Simulation summary

Task: estimate the r2SCAN+rVV10 result for Y5Bi2Sb2 (space group #64).
Answer: site moments (Bi) -0.04 μB and site moments (Sb) -0.04 μB

Q: What does DFT (r2SCAN) give for Co5Al2SiB2 (space group #127)?
A: The site moments (B) is -0.03 μB.

Task: estimate the DFT (r2SCAN) result for inverse spinel Ni2FeS4 (space group #74).
Answer: site moments (Fe) 1.42 μB

Q: What does DFT (r2SCAN) give for V6Mn5Ir (space group Immm)?
A: The site moments (Ir) is 0.43 μB.

Q: What does r2SCAN+rVV10 give for HgIn2NpCl6 (space group #146)?
A: The site moments (Np) is 2.88 μB.

Q: What does DFT (r2SCAN) give for CaY2Ni9 (space group R-3m)?
A: The site moments (Ca) is -0.04 μB and the site moments (Y) is -0.07 μB.

Q: What does DFT (r2SCAN) give for K2Cr2NpS6 (space group C2/m)?
A: The site moments (Cr) is 2.80 μB and the site moments (Np) is 3.04 μB.

Task: estimate the DFT (r2SCAN) result for Rb4KCd3F12 (space group #229).
Answer: site moments (Cd) 0.08 μB

Task: estimate the DFT (r2SCAN) result for Mn4Co3Ni (space group #139).
Answer: site moments (Mn) 3.23 μB and site moments (Ni) 0.88 μB

Task: estimate the r2SCAN+rVV10 result for C4H4CoN2O10V4 (space group #11).
Answer: site moments (Co) 2.48 μB

Task: estimate the r2SCAN+U result for FrMnP4O12 (space group #4).
Answer: site moments (Mn) 3.36 μB

Q: What does r2SCAN+U give for Sr10CuFe4O20 (space group #87)?
A: The site moments (Cu) is 0.03 μB and the site moments (Fe) is 3.29 μB.

Q: What does DFT (r2SCAN) give for CePaVO6 (space group #163)?
A: The site moments (Ce) is 0.76 μB and the site moments (V) is 0.93 μB.

Task: estimate the r2SCAN+rVV10 result for Tl2Pu2HfSe6 (space group #12).
Answer: site moments (Pu) 4.81 μB

Q: What does r2SCAN+U give for YbPuGe2O7 (space group C2)?
A: The site moments (Yb) is -0.73 μB and the site moments (Pu) is 4.20 μB.

Q: What does DFT (r2SCAN) give for Y3VFe8 (space group #160)?
A: The site moments (V) is -2.74 μB.

Q: What does r2SCAN+U give for La2MnFeO6 (space group P-1)?
A: The site moments (Mn) is 2.82 μB and the site moments (Fe) is 3.31 μB.

Task: estimate the DFT (r2SCAN) result for Cr4GaC2P (space group #187).
Answer: site moments (Ga) 0.09 μB and site moments (P) -0.12 μB

Task: estimate the DFT (r2SCAN) result for V12NiAl3 (space group #47).
Answer: site moments (Ni) 0.14 μB

Task: estimate the DFT (r2SCAN) result for Bi2CdNpO8 (space group #65).
Answer: site moments (Np) 1.05 μB

Q: What does DFT (r2SCAN) give for BaAgCu2F8 (space group #82)?
A: The site moments (Ag) is -0.13 μB.

Task: estimate the r2SCAN+U result for CaMg30MnO32 (space group P4/mmm).
Answer: site moments (Mn) 4.09 μB

Task: estimate the DFT (r2SCAN) result for CoIr5Al6 (space group #65).
Answer: site moments (Co) 1.12 μB

Q: What does DFT (r2SCAN) give for Mn6GeSi (space group P4/mmm)?
A: The site moments (Ge) is -0.08 μB and the site moments (Si) is -0.09 μB.